harmonic transition-state theory on RPBE//rev-vdW-DF2 run on decomposition of adsorbed Rh(acac)3 to adsorbed Rh(acac)2 and adsorbed acetylacetonate on the rhodium (111) surface precovered with 5.1 hydrogen atoms per square nanometer, 1.57 nm² cell, acac: acetylacetonate (remark: DFT didn't follow the whole path; may be too fast, as any rise to the separated fragments isn't counted; the reactant is unbound in this method, so this means little) finished: log10 of the forward rate constant in s⁻¹ (200 °C) = 3.5, log10 of the forward rate constant in s⁻¹ (300 °C) = 5.3, log10 of the forward rate constant in s⁻¹ (400 °C) = 6.5